Crystal, System, Method, Remark, Result
boundary diffusion of Ni in hcp Ru along the (10-12)[1-210] symmetric tilt boundary, -, PBEsol, the same calculation in r2SCAN missed its lab check, energy of the substitutional Ni above the most stable state of Ni there 0.00 eV; energy of the pair of substitutional Ni and a vacancy on Ru sites above the most stable state of Ni there 1.52 eV; energy of the Ni interstitial or interstitialcy above the most stable state of Ni there 3.40 eV
Ni diffusion along the coincidence interface of Cu(111) with β-Si3N4(0001), "matched at 9:1 surface cells, rotated by 0°, Si3N4 strained by -0.3% and -0.3%", r²SCAN, this method missed its lab check; an idealized interface, energy of the substitutional Ni above the most stable state of Ni there 0.00 eV; energy of the pair of substitutional Ni and a vacancy on Cu sites above the most stable state of Ni there 0.80 eV; energy of the Ni interstitial or interstitialcy above the most stable state of Ni there 0.54 eV